DFT results

We ran r2SCAN on Te at the Sb position (5-fold site) in a sheet of AuSb2S2 (1 in 8) (remark: doubtful) and found that its vacuum work function is 4.6 eV. Experiment gives TeO2 (P41212) a formation enthalpy of -322.6 kJ/mol (298 K). We ran PBEsol on γ-TeO2 and found that its formation enthalpy is -1.1 eV per atom. We ran HSE06 on S at the N position (site 3 of 4) in Hf5Zr2C3N4 in No. 8 (1 in 12) and found that its average DOS within approximately ±0.4 eV of the Fermi level is 0.208 states/eV per atom. We ran BEEF-vdW on a neutral Au vacancy defect in AuCu in No. 51 (32-atom cell, Cu-rich) (remark: doubtful: it includes the strain energy of another functional's geometry) and found that its formation energy is 0.6 eV. In the lab, bulk BaAg2GeS4 (tetragonal, I-42m) shows a band gap of 2.12 eV. When the BaAg2GeS4(001) surface in No. 23 (11.9 Å film) is calculated with HSE06, the computed energy band gap is 2.3 eV. When a neutral S vacancy (site 3 of 7) in Hf3ZrS7Se in P3m1 (36-atom cell, from the pure elements) is calculated with rVV10, the formation energy is 3.6 eV. We ran MS-PBEl on Au2CuAgIn4Te8 in No. 38 and found that its energy relative to the composition-weighted average of AuCuIn2Te4 and AuAgIn2Te4 in their I-42m forms is 2.576 meV/atom. We ran LDA on ordered Cd0.5Zn0.5Te in No. 156 and found that its VRH shear modulus G is 16.73 GPa, its VRH Young's modulus is 45.19 GPa, its stiffness matrix element C11 is 72.69 GPa, its stiffness matrix element C12 is 40.81 GPa, its stiffness matrix element C13 is 34.27 GPa and its stiffness matrix element C33 is 91.05 GPa. When BaPbZr2O6 in No. 225 is calculated with r2SCAN (remark: doubtful), the mh* (harmonic average over directions) is 1.586 m₀. We ran HSE06 on the BaIr2B2(101) surface in No. 139 (3.7 Å film) and found that its average DOS within approximately ±0.2 eV of the Fermi level is 0.274 states/eV per atom. We ran r2SCAN on Cs2Ag4BrCl5 in No. 38 and found that its D_calc is 4.206 g/cm^3, its average nearest-neighbour interatomic distance is 2.751 Å, its lattice constant a is 5.742 Å, its unit-cell edge length b is 9.882 Å, its unit-cell parameter c is 13.28 Å and its mean Br–neighbor distance (2 nearest neighbors) is 2.817 Å. We ran MACE-MPA-0 (machine-learned potential) on Co2Ni3 in No. 12 and found that its K0 is 221 GPa. When the BeCdSe2(010) surface in No. 26 (13.9 Å film) is calculated with r²SCAN+D3(BJ)-ATM, the E_vac − E_CBM is 3.4 eV. When Mg2PtSn in No. 123 is calculated with PBEsol (remark: doubtful), the average DOS within approximately ±0.2 eV of the Fermi level is 0.325 states/eV per atom. When Cd at the Sn position in PdAuSn4 in No. 123 (6.25% Cd) is calculated with r2SCAN, the average DOS within approximately ±0.4 eV of the Fermi level is 0.380 states/eV per atom. When PdAu2In in No. 123 is calculated with LDA, the average DOS within approximately ±0.4 eV of the Fermi level is 0.405 states/eV per atom. When CuCo6Pd in No. 38 is calculated with r2SCAN, the average DOS within approximately ±0.4 eV of the Fermi level is 0.615 states/eV per atom, the spin polarization near the Fermi level is -59.62 % and the max. atomic spin moment ms is 2.049 Bohr magnetons. When a 2D slab of HfZrTaSe6 is calculated with HSE06, the average DOS within approximately ±0.4 eV of the Fermi level is 0.325 states/eV per atom. We ran r2SCAN on ordered Hf1.5Ti2.5Zn in No. 38 and found that its D_calc is 8.283 g/cm^3, its average nearest-neighbour interatomic distance is 2.853 Å, its lattice constant a is 4.318 Å, its unit-cell edge length b is 4.308 Å, its unit-cell parameter c is 19.52 Å and its mean Ti–neighbor distance (12 nearest neighbors) is 2.976 Å. We ran PBEsol on a neutral As vacancy defect in La2CdZnAs2O2 in No. 115 (32-atom cell) and found that its computed largest gap near EF is 0.376 eV and its computed highest occupied to lowest unoccupied eigenvalue gap is 0.000 eV. We ran r2SCAN on ScCr5 in No. 12 and found that its volume is 13 Å³ per atom. We ran r²SCAN+rVV10 on Pb substituting for Tl in Tl2ZrBr6 in R-3 (1 in 8) and found that its computed largest gap near EF is 2.821 eV and its computed highest occupied to lowest unoccupied eigenvalue gap is 0.000 eV. We ran r²SCAN+D3(BJ)-ATM on the Au5Zn2(001) surface in No. 15 (11.0 Å film) and found that its average DOS within approximately ±0.2 eV of the Fermi level is 0.277 states/eV per atom. When Na at the Ba position in trigonal BaSi2 (5.56% Na) is calculated with AM05, the average DOS within approximately ±0.4 eV of the Fermi level is 0.325 states/eV per atom.